Task: estimate the PBEsol+D3(BJ) result for Rb2HOCl in P21/m (remark: doubtful).
Answer: hole effective mass (harmonic mean over directions) 9.289 m₀

Task: estimate the r2SCAN+D3(BJ) result for Pt3PdS8 in R-3m.
Answer: hole effective mass (harmonic mean over directions) 1.929 m₀

Task: estimate the SOGGA result for ordered W0.75Mo0.25STe in Cm.
Answer: hole effective mass (harmonic mean over directions) 1.101 m₀

Task: estimate the rVV10 result for GeSiS3 in P21/c.
Answer: hole effective mass (harmonic mean over directions) 1.227 m₀, G_H 14.35 GPa, Hill Young's modulus E_H 35.86 GPa and ν_VRH 0.249

Q: What does HSE06 give for sodium calcium magnesium bromide (Na2CaMgBr6) in R3?
A: The hole effective mass (harmonic mean over directions) is 0.992 m₀.

Q: What does MVS give for AlKSeS in C2 (remark: doubtful)?
A: The hole effective mass (harmonic mean over directions) is 2.038 m₀.

Task: estimate the r2SCAN+SOC result for Zn3Cd3S4Se2 in C2.
Answer: hole effective mass (harmonic mean over directions) 0.367 m₀

Q: What does r2SCAN+rVV10+SOC give for ordered Ba0.5Sr0.5Tl2S2 in P2/m?
A: The hole effective mass (harmonic mean over directions) is 0.356 m₀ and the BaTl2S2–SrTl2S2 mixing energy (R-3m endmembers as reference) is 4.061 meV per atom.

Task: estimate the r2SCAN result for sodium lead iridium hydride (NaPbIrH6) in F-43m (remark: doubtful).
Answer: hole effective mass (harmonic mean over directions) 2.225 m₀

Task: estimate the r2SCAN result for barium scandium gold telluride (BaScAuTe3) in P21/m.
Answer: hole effective mass (harmonic mean over directions) 0.344 m₀

Task: estimate the mBEEF result for ordered In0.6Al0.4P0.8Sb0.2 in R3m.
Answer: hole effective mass (harmonic mean over directions) 0.282 m₀

Q: What does PBEsol give for Li2MgSiSe2S2 in C2?
A: The hole effective mass (harmonic mean over directions) is 1.336 m₀, the G_H is 16.48 GPa, the Hill Young's modulus E_H is 43.69 GPa, the maximum zone-centre vibrational frequency of the computational cell is 509.4 1/cm, the MgLi2SiS4–MgLi2SiSe4 mixing energy (I-42m endmembers as reference) is 1.835 meV per atom and the ν_VRH is 0.326.